Simulation summary

Compound	Space group	Case	Functional	Bader charge of the Hf atom (defect charge +1) [e]	Bader charge of the Hf atom (defect charge 0) [e]
luzonite AlGa<sub>3</sub>As<sub>4</sub>	P-43m, #215	Hf at the Ga position (Hf<sub>Ga</sub>), ordered alloy	r2SCAN	1.85	1.66